Calculated properties

| crystal | symmetry | case | measured | functional | remark | net magnetization [μB per atom] |
|---|---|---|---|---|---|---|
| orthorhombic B2FeMo | Pmc21, no. 26 | +2% (100) biaxial strain | - | PBEsol | - | 0.36 |
| Na2CoGe2O6 | Fdd2 | - | - | r²SCAN | - | 0.27 |
| Pd2Co3 | R-3m | +0.8% biaxial strain in the (001) plane | - | LDA | - | 1.17 |
| face-centered cubic nickel | - | - | saturation moment per atom 0.606 μB (at absolute zero) | TPSS | - | 0.60 |
| TiVO4 | Pc | +1% uniaxial strain along [001] | - | PBE | - | 0.17 |
| Co2AgPd | P2/m | - | - | WC | - | 0.95 |
| Sr2Cu3O4Cl2 | I4/mmm | - | - | r²SCAN | doubtful | 0.10 |
| monoclinic CdGe4Ni3S8 | Pm, no. 6 | - | - | PBE | - | 0.07 |
| hexagonal GdTe2Y | P-6m2, no. 187 | +1.2% (11-20) biaxial strain | - | PBEsol | - | 2.10 |
| NiRu | P4/mmm | on the lattice of NiFe | - | PBEsol | - | 0.00 |
| tetragonal Al2GeNi9 | P4/mmm, no. 123 | +0.75% (100) biaxial strain | - | r²SCAN | - | 0.18 |
| trigonal lanthanum titanium trioxide (LaTiO3) | P-3m1, no. 164 | pressurized to 10 GPa | LaTiO3 (phase not stated) at ambient pressure: saturation moment per atom 0.0014 μB (polycrystal, 4.2 K, weak ferromagnet, approximate value) | PBE | - | 0.08 |